Crystal	Case	Functional	Remark	Transition level above valence band of 4H-SiC (+2/+1) [eV]	Transition level above valence band of 4H-SiC (+2/0) [eV]	Transition level above valence band of 4H-SiC (+1/0) [eV]	Transition level above valence band of 4H-SiC (0/-1) [eV]	Transition level above valence band of 4H-SiC (0/-2) [eV]	Transition level above valence band of 4H-SiC (-1/-2) [eV]
a C vacancy near the interface of SiO2 on 4H-SiC(1-100)	0.2 Å into the 4H-SiC from interface 2, at a site bonded to 1 O + 3 Si	TASK	one site in one model; one charge is only metastable; the defect moves or rebonds away from this site; includes a wider rearrangement of the stack; the same calculation in HSE06 missed its lab check	-0.24	-0.18	-0.12	3.95	3.60	3.24